formula; symmetry; system; method; computed Eg [eV]; lab value
PtPdSi₄; P4/mmm; -; HSE06; 0.00; -
LiZrIrPb; F-43m; on the lattice of LiZrIrSn; vdW-DF-cx; 1.59; -
Hf₂SnN; R-3m; -; HISS; 0.00; -
wurtzite zinc monoxide; P6₃mc; -; HISS; 3.48; band gap 3.4 eV (wurtzite, 300 K)
SnSiGe2; Pmm2; at 4.5 GPa; PBEsol; 0.00; -
Pd8Au2AlIn; P-1; -; LAK; 0.00; -
In₅AlSb₆; P3m1; -; HSE06; 0.51; -
Pb₂CGe; Fmm2; -; WC; 0.00; -